1. dissociation of adsorbed N2H4 into adsorbed NH2NH and H on NH-precovered Ir(111) (7.8 NH per nm²), periodic surface cell of 1.03 square nanometres: r2SCAN+rVV10//rev-vdW-DF2 (remark: the same calculation in rev-vdW-DF2 missed its lab check on clean surfaces' barriers; any barrier to entering the layer is left out) transition-state energy referenced to the vapor-phase reactant -0.10 eV
2. surface reaction RuO3_ads → RuO2_ads + O_ads on Ru(0001) with 7.9 × 10¹⁴ cm⁻² of preadsorbed CO, supercell area of 1.02 nm²: optB88-vdW//rev-vdW-DF2 (remark: the same calculation in rev-vdW-DF2 missed its lab check on clean surfaces' barriers; any barrier to entering the layer is left out; the top lies below the separated reactants or products) transition-state energy referenced to the vapor-phase reactant -3.77 eV
3. surface reaction CH3OH_ads → CH3O_ads + H_ads on Rh(111) with 6.0 × 10¹⁴ cm⁻² of preadsorbed CO, supercell area of 1.01 nm²: rev-vdW-DF2 (remark: this method missed its lab check on clean surfaces' barriers; any barrier to entering the layer is left out) transition-state energy referenced to the vapor-phase reactant 0.12 eV
4. elementary reaction SiH2Cl2* → SiHCl2* + H* on the Si-terminated (111) surface of C54-phase TiSi2 at a preadsorbed Cl coverage of 10.3 nm⁻², supercell area of 1.36 nm²: r2SCAN+rVV10//rev-vdW-DF2 (remark: the same calculation in rev-vdW-DF2 missed its lab check on clean surfaces' barriers; the layer has a lower arrangement that the search missed; the surface itself rearranges; counts from the reactant's rearranged layer; the top may be too high, as its layer is in a higher form than the reactant's; may include a further rebuilding of the surface) transition-state energy referenced to the vapor-phase reactant 1.32 eV
5. reaction Mo(C6H6)2* → Mo(cyclo[CCHCHCHCHCH])(C6H6)* + H* on Mo(110) precovered with 11.4 O per nm², supercell area of 1.75 nm²: r2SCAN+rVV10//rev-vdW-DF2 (remark: the same calculation in rev-vdW-DF2 missed its lab check on clean surfaces' barriers; the layer has a lower arrangement that the search missed; the barrier may be too high, as the path starts above the reactants' lowest state; the layer rearranges into a higher form than its reference, and a lower one may exist) transition-state energy referenced to the vapor-phase reactant -0.89 eV
6. the reaction SiHBr3* → SiBr3* + H* on Si-terminated hexagonal MoSi2(10-11): RPBE//rev-vdW-DF2 (remark: DFT didn't follow the whole path) transition-state energy referenced to the vapor-phase reactant 0.82 eV
7. the reaction SiI3CH2CHCH2* → CH2CHCH2* + SiI3* on Si-terminated CoSi2(111): RPBE//rev-vdW-DF2 transition-state energy referenced to the vapor-phase reactant 1.78 eV